Simulation summary

La5AuSe4 (001) [Immm, No. 71], terminated by half a plane of LaAu over LaSe / r2SCAN+rVV10 / work function Φ: 2.61 eV
GeO (germanium(II) oxide) [Pca2_1, No. 29], (010)-oriented surface, terminated by Ge over O, from the bulk band edges / r2SCAN+rVV10 / IP: 5.15 eV
Y3ScAg4 (001) [P4/mmm, No. 123], terminated by Ag over Y and Ag / r2SCAN meta-GGA / work function Φ: 3.89 eV
orthorhombic cesium perrhenate (011), terminated by Cs over O, from the bulk band edges / HSE06 hybrid DFT / IP: 7.71 eV